{"compound": "clean ruthenium (0001) surface", "system": "reaction Hf(MeCp)2Me(OMe) → Hf(MeCp)2(OMe)* + Me* (Hf(MeCp)2Me(OMe) = methoxo(methyl)bis(methylcyclopentadienyl)hafnium) at a full inhibitor layer of ethanol (bound by EtOH → C2H5O* + ½ H2; 5.7 per nm²), slab cell with a surface area of 1.57 nm²", "method": "r²SCAN+rVV10", "remark": "an unconfirmed saddle; the inhibitors move aside, over an unknown barrier", "Bader charge of the reacting Ru atom at the transition state [e]": 0.17, "Bader charge of the reacting Hf atom at the transition state [e]": 2.20, "Bader charge of the reacting C atom at the transition state [e]": -0.36}